Computed values

Formula & Symmetry & System & Functional & Remark & Result \\
\hline
Hg$_{3}$Se$_{2}$Cl$_{2}$ & I2$_{1}$3 & point defect V$_{\mathrm{Se}}$ & r2SCAN+rVV10 with HSE06 band edges & further charges may be stable & charge-state transition level (2+/0) referenced to the VBM 1.52 eV; charge-state transition level (2+/0) under the CBM 1.37 eV; charge-state transition level (0/2-) referenced to the VBM 2.50 eV; charge-state transition level (0/2-) under the CBM 0.38 eV \\
wurtzite gallium mononitride & - & In$_{\mathrm{Ga}}$-Li$_{\mathrm{Ga}}$ associate & HSE06 hybrid DFT & - & binding energy (E$_{F}$ at the VBM, > 0 is attractive) 0.06 eV; binding energy (E$_{F}$ at midgap, > 0 is attractive) 0.01 eV; binding energy (E$_{F}$ at the CBM, > 0 is attractive) 0.01 eV; binding energy (neutral pair from neutral constituents, > 0 is attractive) 0.03 eV \\
TiHf$_{2}$S$_{6}$ & C2/m & point defect Ti$_{\mathrm{i}}$ & HSE06 hybrid DFT & further charges may be stable & charge-state transition level (4+/3+) referenced to the VBM 1.23 eV; charge-state transition level (4+/3+) under the CBM 0.08 eV; charge-state transition level (3+/2+) referenced to the VBM 1.26 eV; charge-state transition level (3+/2+) under the CBM 0.04 eV; charge-state transition level (2+/1+) referenced to the VBM 1.29 eV; charge-state transition level (2+/1+) under the CBM 0.02 eV \\
(10$\bar{1}$1)-oriented ScMn$_{3}$Ba$_{4}$O$_{12}$ surface & R$\bar{3}$m & outermost layer half a layer of Sc, subsurface Ba & r2SCAN meta-GGA & - & surface energy γ 1.1 J/m^2 \\
Cu2CdSnTe4 & I-42m & Cr on Sn's site & r2SCAN+rVV10 with HSE06 band edges & - & charge-state transition level (0/1-) referenced to the VBM 0.54 eV; charge-state transition level (0/1-) under the CBM 0.16 eV \\
MgSrB$_{2}$O$_{5}$ & P2$_{1}$/c & point defect V$_{\mathrm{Sr}}$, under the most favorable growth conditions for the defect & r2SCAN with HSE06 band edges & further charges may be stable & E$_{form}$ at the VBM (q = -1) 5.34 eV; E$_{form}$ at the VBM (q = -2) 7.76 eV \\
Gd4Zr3O12 & P-1 & - & r2SCAN meta-GGA & - & Zr–O nearest-neighbor distance 2.06 Å; Gd–O nearest-neighbor distance 2.25 Å \\
IrSr$_{3}$LiO$_{6}$ & C2/c & neutral point defect V$_{\mathrm{O}}$, Wyckoff position 8f (0.13, 0.41, 0.91), in the O-rich limit & r2SCAN meta-GGA & - & E$_{form}$ 3.8 eV \\
(001)-oriented Ir$_{3}$InBa$_{4}$O$_{12}$ surface & C2/m & outermost layer half a layer of In, subsurface O & r2SCAN meta-GGA & - & direction-averaged surface stress (tensile positive) 0.5 N/m \\
K2NiF4-type calcium orthosilicate & I4/mmm & neutral point defect V$_{\mathrm{O}}$, 4c position, (x, y, z) = (0, 0.5, 0), oxygen-rich environment & r2SCAN meta-GGA & - & E$_{form}$ 6.5 eV \\
(11$\bar{2}$)-oriented RhFeCa$_{2}$O$_{6}$ surface & P$\bar{1}$ & outermost layer half a layer of O, subsurface Ca$_{2}$FeRhO$_{2}$ & r2SCAN meta-GGA & - & work function 5.8 eV \\
MoW$_{7}$ & Im$\bar{3}$m & dilute Ni impurity & r2SCAN meta-GGA & it replaces Mo; with a chemical potential of -0.02 eV for the replaced atom & enthalpy of dissolution of the solute from its elemental form 1.21 eV \\